Calculations on wurtzite AlN with 50% Sc on the cation sublattice, the Sc atoms filling neighboring basal planes in turn (Al24Sc24N48 supercell, zero stress) with r2SCAN+rVV10 (remark: this method missed its lab check) yield an electromechanical coupling coefficient k_t² of 11.4 %.